DFT results

According to rev-vdW-DF2, the reaction CoCl2* → CoCl* + Cl* on Si-terminated CoSi2(111) precovered with 5.4 Co per nm² (1.12 nm² cell) has a breaking Co-Cl bond distance at the TS of 3.49 Å, a magnitude of the TS imaginary frequency with the slab atoms held fixed of 66 cm-1, a net Bader charge on the adsorbate in the activated complex of -0.66 e and a ΔE_ZPE‡ for the forward reaction of -0.01 eV.